First-principles data

α-quartz SiO2, Cu_Si defect, charge 0, spin 3/2, about C2 symmetry, nucleus: Cu with 4 O at 1.78 to 1.79 Å, part of the defect and with the most spin; r²SCAN on HSE06 geometries (remark: transition-metal guests' couplings missed their lab check; much of the isotropic part may be the PAW potential's error; the orbital term is left out, and may be large); isotropic ⁶³Cu hyperfine coupling a -227 MHz
reaction AlH2Br⁺(g) → AlHBr(g) + H⁺(g); ωB97M-V//ωB97X-D3(BJ) (remark: not checked against measurements); dissociation energy at 0 K 6.65 eV
t-BaTiO3(001) (space group P4mm) between Co-terminated CoAl(001) electrodes in short circuit, 17 cation planes thick, ending in BaO, CsCl-type CoAl strained to fit the film, abrupt single-domain model; PBEsol with a finer k-mesh on r²SCAN+rVV10 geometries (remark: the same calculation in HSE06 missed its lab check; sensitive to spin; carriers spilled into the film in r2SCAN+rVV10, so barriers and fields reflect a pinned band edge, not the interface); electron barrier (interface that the polarization points away from) 0.43 eV; electron barrier (interface that the polarization points toward) -0.14 eV; hole barrier (interface that the polarization points away from) 1.38 eV; hole barrier (interface that the polarization points toward) 1.95 eV
a-InGaZnO4 (cooling rate 270 K/ps), Ga atom (bonded to 4 O; 2.81 Å from the defect) at interstitial H (charge -1; as a hydroxyl; nearest metals In at 2.6 Å, In at 2.7 Å, Ga at 2.8 Å, In at 2.8 Å and In at 3.0 Å); HSE06 on r²SCAN geometries (remark: such values missed their lab check; a learned potential made the glass; metals trap two of the electrons, and in HSE06 such forms are almost never as stable as charge +1; includes a lasting rearrangement of the glass); quadrupole coupling C_Q of ⁷¹Ga 18.4 MHz
MgO [Fm-3m], B on Mg's site, charge 0, spin 1/2, about C3v symmetry, nucleus: Mg with 6 O at 2.05 to 2.38 Å, 3.89 Å from the atom with the most spin, mean of 3 alike; HSE (remark: the isotropic part lacks core polarization); principal ²⁵Mg hyperfine value (smallest in size) -2.59 MHz; principal ²⁵Mg hyperfine value (middle in size) -2.60 MHz; principal ²⁵Mg hyperfine value (largest in size) -3.12 MHz
inward diffusion of N at the Al-terminated θ-CuAl2(001) surface, 1.4 N atoms/nm², from its most stable site up to 2.15 Å deep to that 2.15 to 5 Å deep; rev-vdW-DF2 (remark: not checked against measurements); overall barrier (without zero-point energy) 0.80 eV; zero-point correction to the barrier -0.03 eV; rate prefactor (300 °C) 8.5e+12 s⁻¹
Ir [Fm-3m, no. 225], substrate-free layer, 1.33 nm thick, parallel to the (111) plane, 6 atomic layers, 300 K, current along [10-1]; r²SCAN (remark: not checked against measurements); ballistic conductance per width 30.9 G₀/nm; ballistic conductance per cross-sectional area 1.80 ×10¹⁵ S/m²; ratio to the bulk's ballistic conductance per area 0.895; ratio to the bulk's conductivity (at the same constant relaxation time) 0.690
ordered Ge0.25Si0.75 [P-4m2, no. 115], Au_Si defect, an ordered alloy, on the 2g site with 2 Si + 2 Ge neighbours at a mean 2.38 Å, in the growth that favours it most, with chemical potentials relative to the elements of -0.02 eV for Au and 0 eV for Si; r²SCAN with HSE06 band edges (remark: not checked against measurements); formation energy with Fermi level at valence band top (charge +1) 1.47 eV; formation energy with Fermi level at valence band top (charge 0) 1.75 eV; formation energy with Fermi level at valence band top (charge -1) 2.40 eV; formation energy with Fermi level in mid gap 1.75 eV
monoclinic HfO2 [P21/c], interstitial W, charge -1, spin 1/2, about C1 symmetry, nucleus: Hf with 7 O at 2.07 to 2.24 Å, 2.88 Å from the atom with the most spin; DD-PBE0 on HSE06 geometries; net spin on the atom (in its Voronoi cell) 0.019 electrons
appearance of Br⁺ from gaseous OsBr2 under electron impact (co-products: OsBr + 2 e⁻); ωB97M-V//ωB97X-D3(BJ) (remark: not checked against measurements; includes a large, rough spin-orbit shift); thermochemical threshold energy at 0 K 15.27 eV
one K atom on free-standing monolayer 1H-MoS2 with two neighbouring S vacancies in the upper face, where it lands from above; r²SCAN+rVV10 (remark: this method missed its lab check); height above the sheet's mid-plane 3.31 Å
isolated neutral Ne–Cl atom pair, lowest electronic state found; scalar-relativistic r²SCAN; highest occupied orbital energy (1.5 Å apart) -5.16 eV; highest occupied orbital energy (1.6 Å apart) -6.17 eV; highest occupied orbital energy (1.8 Å apart) -7.79 eV; highest occupied orbital energy (2 Å apart) -8.02 eV; highest occupied orbital energy (2.2 Å apart) -8.18 eV; highest occupied orbital energy (2.4 Å apart) -8.29 eV
rock-salt HfC; RPBE//rev-vdW-DF2 (remark: not checked against measurements); harmonic free energy of formation at 200 °C -0.901 eV/atom; harmonic free energy of formation at 300 °C -0.897 eV/atom; harmonic free energy of formation at 400 °C -0.894 eV/atom
2H-WSe2 [P63/mmc, no. 194], Re_W defect; HSE; emission width at 300 K (hole capture at charge 0) 0.28 eV
clean Mo(110), MoO2Cl2 adsorbed on a full inhibitor layer of butanal (bound by butanal → C4H7O* + ½ H2; 5.9 per nm²), less one molecule per cell,, 1.54 nm² cell; r²SCAN+rVV10 (remark: not checked against measurements; the adsorbed precursor is ionized, so this holds only at about one per cell); molecular adsorption energy (negative if bound) -0.82 eV
Si2H6(ads) → SiH3SiH2(ads) + H(ads) on C54 TiSi2(111) (Si termination, N(CH3)2 precoverage 3.7 nm⁻²), 1.36 nm² cell; harmonic transition-state theory on RPBE//rev-vdW-DF2 (remark: the layer rearranges into a higher form than its reference, and a lower one may exist; the barrier may be far too high, as the top wasn't joined to the reactant; no saddle, as the path falls straight to the products); log10 of the backward rate constant in s⁻¹ (300 °C, per site at unit coverages) 0.6; log10 of the reaction probability per collision from the gas (300 °C, if the layer doesn't block it) -22.2
bond scission of adsorbed CHCO that gives CHC* and O* on platinum (111); r²SCAN+rVV10//rev-vdW-DF2 (remark: not checked against measurements); reaction energy (each species adsorbed separately) 1.31 eV
t-ZrO2 (space group P42/nmc) with uncompensated vacancies on 1.56% of the O sublattice, clamped to the polar phase's (001) plane at 0% biaxial strain, in its own lowest orientation, Zr32O63 cell; GGA-PBEsol (remark: not checked against measurements); shortest edge of the pseudocubic cell 5.051 Å; middle edge of the pseudocubic cell 5.060 Å; longest edge of the pseudocubic cell 5.255 Å
wurtzite GaN with Zn on 6.25% of the cation sites and compensating vacancies on 2.08% of the N sites, stress-free, one quasi-random Ga45Zn3N47 cell, uniform polarization reversal through the layered hexagonal structure; r²SCAN+rVV10 (remark: not checked against measurements); switching barrier 441.5 meV per formula unit; energy of the reversed state relative to the start, with the dopants left in place 11.3 meV per formula unit
the gas-phase reaction AlMeCl2 + H2O → AlMeCl(OH) + HCl; transition-state theory on ωB97M(2)//ωB97M-V (remark: not checked against measurements; the saddle lies below the separated products; the reactants first form a complex; the barrier from the reactants' complex may be much higher); log10 of the rate per molecule in s⁻¹ under 100 Pa of the co-reactant (200 °C) 3.0; log10 of the rate per molecule in s⁻¹ under 100 Pa of the co-reactant (300 °C) 2.9; log10 of the rate per molecule in s⁻¹ under 100 Pa of the co-reactant (400 °C) 2.9
an O vacancy near the interface of HfO2/SiO2 on Si(001), 0.7 Å into the amorphous SiO2 from interface 1, the upper (001) face of Si against SiO2, total charge 0, reaction: Si-Si + HF → Si-F + H-Si; r²SCAN+rVV10 + transition-state theory with a kT/h prefactor (remark: one path at one site in one model; an end point may not be fully relaxed; the reactants have a lower arrangement; not checked against measurements); log10 of the zero-point-corrected forward rate per second (at 125 °C) 1.1; log10 of the zero-point-corrected forward rate per second (at 400 °C) 6.2
gas-phase reaction BMe2(CF3) → BMe(CF3) + Me; ωB97M(2)//PBE0-D3(BJ) (remark: not checked against measurements); bond dissociation enthalpy at 298 K 457.7 kJ/mol
amorphous oxide of In and Zn in the atomic ratio 1:5, Zn atom (bonded to 5 O; 2.54 Å from the defect) at interstitial H (charge -1; as a hydroxyl; nearest metals Zn at 2.4 Å, Zn at 2.5 Å, Zn at 2.5 Å, Zn at 2.5 Å and Zn at 2.6 Å); r²SCAN (remark: such values missed their lab check; a learned potential made the glass; it may ionize in a larger cell; metals trap two of the electrons, and in HSE06 such forms are almost never as stable as charge +1); quadrupole coupling C_Q of ⁶⁷Zn 24.9 MHz; field-gradient asymmetry η 0.79
bond scission of adsorbed CH3CH2OH that gives CH2CH2OH* and H* on tungsten (110); optB88-vdW//rev-vdW-DF2 (remark: the same calculation in rev-vdW-DF2 missed its lab check); activation barrier from the adsorbed reactant 0.74 eV; energy of the transition state relative to the gas-phase reactant -0.27 eV